First-principles data

compound	symmetry	case	functional	result
GeSi8	P21/m	-	HSE06 hybrid DFT	calculated band gap 1.21 eV
As8HgMg	P21	temperature: 300	derived from AMSET without the carriers' screening of phonons (r2SCAN's bands fitted to HSE06's, with spin-orbit coupling), and from the phonons' Boltzmann equation (r2SCAN)	peak figure of merit with electrons at 600 K for the lattice scaled from 300 K 1.31